Q: What does PBE give for wurtzite FeN in P63mc?
A: The theoretical density is 6.11 g/cm3, the E_hull (compound itself excluded from the hull) is 114 meV atom⁻¹, the cohesive energy (E_coh) is 5.11 eV atom⁻¹ and the DOS at the Fermi level is 0.59 per eV per atom.

Q: What does r2SCAN give for Ta3Be2SiC in Fd-3m (no spin)?
A: The theoretical density is 11.26 g/cm3, the cohesive energy (E_coh) is 6.68 eV atom⁻¹ and the DOS at the Fermi level is 0.329 per eV per atom.

Q: What does r2SCAN give for Sn2Tl2S5 in R3?
A: The theoretical density is 4.92 g/cm3, the E_hull (compound itself excluded from the hull) is 57 meV atom⁻¹ and the cohesive energy (E_coh) is 3.27 eV atom⁻¹.
As measured, Sn2Tl2S5 (C2/c) has a density of 5.73 g/cm³ (X-ray density, X-ray diffraction).

Q: What does r2SCAN give for Ag2SrSi2 in I4/mmm?
A: The theoretical density is 5.91 g/cm3, the E_hull (compound itself excluded from the hull) is 8 meV atom⁻¹ and the DOS at the Fermi level is 0.28 per eV per atom.
In experiments on it, the density is 5.94 g/cm³ (ThCr2Si2 type, X-ray density, X-ray diffraction).